Computed values

1. YCaPS (R3m): r2SCAN meta-GGA E_f -2.1 eV/atom
2. C14H28MnN2O12S2 (P-1): r2SCAN+rVV10 Mn quadrupolar coupling magnitude 30.5 MHz, frequency of the uppermost Mn NQR line 9.04 MHz, electric field gradient Vzz at S 1.51 ×10²¹ V/m², asymmetry parameter η of the S EFG tensor 1, S quadrupolar coupling magnitude 2.53 MHz, frequency of the uppermost S NQR line 1.46 MHz
3. CH6Br3MnP (P1): r2SCAN+rVV10 E_f -0.5 eV/atom
4. WYN3 (Ama2): HSE06 hybrid DFT computed Eg (direct) 2.73 eV, computed SOC-corrected band gap 2.50 eV, computed SOC-corrected minimum direct gap 2.72 eV
5. InIrSc2 (P4/mmm): r2SCAN meta-GGA unscreened free-carrier plasma energy ħω_p 4.13 eV, smallest principal value of unscreened ħω_p 3.71 eV, lowest plasmon energy 12.82 eV, solar absorptance αs (opaque) 46 %, luminous transmittance of a 10 nm thick film 26 %, energy width ΔE of the hyperbolic window 0.00 eV
6. Mg2Pd5GaSi2 (P4/mbm): r2SCAN meta-GGA energy width ΔE of the hyperbolic window 0.00 eV, average imaginary part of the interband relative permittivity (800–2500 nm) 43
7. BaP (C2/m): r2SCAN+rVV10 NN P–P separation 2.25 Å, nearest-neighbour Ba–P distance 3.18 Å
8. GaZr2P (P21/m): r2SCAN meta-GGA 450 nm reflectance 47 %, 550 nm reflectance 51 %, 633 nm reflectance 52 %, 650 nm reflectance 53 %
9. wurtz-kesterite SnCoLi2S4: r2SCAN meta-GGA hole effective mass along a 3.5 m0, hole effective mass along b 8.1 m0
10. manganese(III) carbonate (P1): HSE06 hybrid DFT computed Eg (direct) 2.41 eV
11. Rh3Sr2O8 (C2/m): r2SCAN meta-GGA per-atom electron population of the occupied Rh(4d) states 7.0, VBM-referenced center of mass of the occupied Rh 4d partial DOS -3.22 eV, per-atom electron population of the occupied O(2p) states 4.9, VBM-referenced center of mass of the occupied O 2p partial DOS -3.70 eV
12. dicalcium manganate (Cmce): r2SCAN+U Mn quadrupolar coupling magnitude 1.97 MHz, frequency of the uppermost Mn NQR line 0.589 MHz
13. OsKBr6 (C2/c): r2SCAN+rVV10 net spin moment 0.0 μB/atom
14. Y2CeNa3O6 (C2/m): r2SCAN+U average net Bader charge per Na atom 0.86 e, average net Bader charge per Ce atom 2.00 e, average net Bader charge per Y atom 2.15 e, average net Bader charge per O atom -1.48 e
15. Cs2CaF4 (I4/mmm): r2SCAN meta-GGA second-order elastic constant C11 78.5 GPa, second-order elastic constant C12 18.7 GPa, second-order elastic constant C13 20.4 GPa, second-order elastic constant C33 65.1 GPa, second-order elastic constant C44 9.6 GPa, second-order elastic constant C66 17.9 GPa
16. Nb2YB6 (P6/mmm): r2SCAN meta-GGA interband part of Im ε(ω) at a photon energy of 0.5 eV 58, interband part of Im ε(ω) at a photon energy of 0.75 eV 31, interband part of Im ε(ω) at a photon energy of 1 eV 23, interband part of Im ε(ω) at a photon energy of 1.25 eV 18, interband part of Im ε(ω) at a photon energy of 1.5 eV 17, interband part of Im ε(ω) at a photon energy of 2 eV 17